Computed values

1. H interstitial in amorphous In-Sn-O (In:Sn = 5:1), charge: -1, H–Sn bond: 1.80 Å, H–In bond: 2.40 Å, nearest O to H: 2.67 Å: r2SCAN (remark: a learned potential made the glass; this method's wavenumbers just missed their lab check) highest harmonic wavenumber of H 1554 cm-1, Bader charge of H -0.45 e
2. interstitial H in amorphous In2O3 (in cells of 150 atoms), charge -1, with H bonded to In at 1.92 Å, In at 1.95 Å, and 2.38 Å from the nearest O: r2SCAN (remark: a learned potential made the glass; this method's wavenumbers just missed their lab check) highest harmonic wavenumber of H 1340 cm-1, Bader charge of H -0.46 e